Calculated properties

Within r2SCAN, Ag substituting for Mo (site 2 of 2) in Zn3Mo2O9 [P21/m] (1 in 4) is found to have a substitutional energy of 13.93 eV. Sr substituting for K (site 2 of 2) in HfCaK2Se4 [#10] (1 in 8) was studied in vdW-DF2 (remark: doubtful: it includes the strain energy of another functional's geometry), where its substitutional energy equals -1.07 eV. Within PET-OMat-S (machine-learned potential), Br substituting for Te in Ge2SeTe [#160] (1 in 7) is found to have a substitutional energy of -0.12 eV. P substituting for Ga (site 2 of 2) in β-Ga2Se3 (1 in 12) was studied in GAM (remark: doubtful: it includes the strain energy of another functional's geometry), where its substitutional energy equals 2.20 eV. Te substituting for Fe in rhombohedral FeBiO3 [#161] (1 in 8) was studied in r²SCAN+rVV10, where its substitutional energy equals 4.06 eV. Sb substituting for As in In3P2As [#25] (1 in 4) was studied in PBEsol, where its substitutional energy equals 0.48 eV. Within HSE06, Pd substituting for Ru (next to 8 Al, 2 Co, 1 Ni and 3 Ru) in Al6Ni2CoRu3 [#38] (1 in 6) is found to have a substitutional energy of -0.30 eV. Te substituting for S (site 1 of 4) in Al3Ga5Se4S4 [#156] (1 in 12) was studied in r²SCAN+D3(BJ), where its substitutional energy equals 1.36 eV. Zn substituting for Ti in cubic TiSrO3 [#221] (1 in 8) was studied in MS0 (remark: doubtful: it includes the strain energy of another functional's geometry), where its substitutional energy equals 9.29 eV. Within r2SCAN, P substituting for S (next to 3 Al and 1 Zn) in Al5ZnS8 [#216] (1 in 32) (remark: doubtful) is found to have a substitutional energy of 0.44 eV. Within PBEsol, Cu substituting for Zn in stannite SnZnAg2Te4 (1 in 4) is found to have a substitutional energy of 0.64 eV. Within PET-OMAD-S+D3(BJ) (machine-learned potential), I substituting for S (site 2 of 4) in In7GaSe4S4 [P3m1] (1 in 12) is found to have a substitutional energy of 0.88 eV. Al substituting for Si (site 4 of 9) in Sn2GeSi9 [#25] (1 in 36) was studied in SG4, where its substitutional energy equals 0.70 eV. Within HSE06, P substituting for S (next to 2 Ca and 4 Sn) in Sn3CaS4 [#65] (1 in 16) (remark: doubtful: it includes the strain energy of another functional's geometry) is found to have a substitutional energy of 1.37 eV. Within r2SCAN, vanadium substituting for Mo (next to 2 N) in Mo3Ta3CN3 [#99] (1 in 12) is found to have a substitutional energy of -0.37 eV. Ta substituting for Ga in chalcopyrite CuGaSe2 [I-42d] (1 in 10) was studied in r²SCAN+D3(BJ)-ATM (remark: doubtful: it includes the strain energy of another functional's geometry), where its substitutional energy equals 1.70 eV. Ti substituting for Hf in HfFeZn4 [F-43m] (1 in 4) was studied in r2SCAN (remark: doubtful: a missing or small moment may come from starting with too little spin, or none), where its substitutional energy equals 0.36 eV. Ni at a substitutional site in Si [#206] (1 in 64) was studied in r²SCAN+rVV10, where its substitutional energy equals 0.65 eV. Bi substituting for Se (site 3 of 4) in In8Te3Se4S [#156] (1 in 12) was studied in r²SCAN+D3(BJ), where its substitutional energy equals 2.05 eV. Within PBEsol, Sn substituting for As in PtRb4As2 [#166] (1 in 8) is found to have a substitutional energy of 0.93 eV. Rb substituting for Cs in PdCs2H2 [#139] (1 in 10) was studied in PET-OMat-S (machine-learned potential), where its substitutional energy equals 0.05 eV. Te substituting for P in Au2Ba4AsP [#10] (1 in 4) was studied in PBEsol, where its substitutional energy equals -1.30 eV. Hg substituting for Zn (site 1 of 2) in Zn4CdO5 [#119] (1 in 20) was studied in r2SCAN, where its substitutional energy equals 2.98 eV. W substituting for Nb (site 1 of 2) in AlZnNb4C2 [#187] (1 in 16) was studied in HSE06, where its substitutional energy equals 1.22 eV. Within HSE06, As substituting for P (site 2 of 2) in AuSr8P5 [#82] (1 in 10) (remark: doubtful: it includes the strain energy of another functional's geometry) is found to have a substitutional energy of -0.25 eV. Ni substituting for Pd in MnP-type PdSi (1 in 16) was studied in HSE06 (remark: doubtful: it includes the strain energy of another functional's geometry), where its substitutional energy equals 0.45 eV. Within MACE-MPA-0 (machine-learned potential), Nb substituting for Ta (next to 5 Ru and 3 Ta) in RuTa2 [#164] (1 in 24) is found to have a substitutional energy of 0.14 eV. Pd substituting for Ag (next to 10 Ag and 2 Pt) in PtAg8 [I4/mmm] (1 in 24) was studied in r²SCAN+SOC (remark: doubtful: it includes the strain energy of another functional's geometry), where its substitutional energy equals -0.18 eV. Within PBEsol, W substituting for Al (next to 8 Al and 4 Ti) in HfGa2-type Al2Ti (1 in 16) is found to have a substitutional energy of 1.02 eV. Vanadium substituting for W (next to 3 S and 3 Te) in W2Ta2S7Te [#156] (1 in 8) was studied in r²SCAN+D3(BJ) (remark: doubtful: the cells may differ in a second way, such as a distortion that only some of them made, so their differences needn't come from the stated change), where its substitutional energy equals -0.47 eV. Within MS-B86bl, Al substituting for Ru in L12 Ru3Nb (1 in 24) (remark: doubtful: it includes the strain energy of another functional's geometry) is found to have a substitutional energy of -1.02 eV. Cd substituting for Cu in ZnCuLa4 [#123] (1 in 4) was studied in MACE-MPA-0 (machine-learned potential), where its substitutional energy equals -0.25 eV.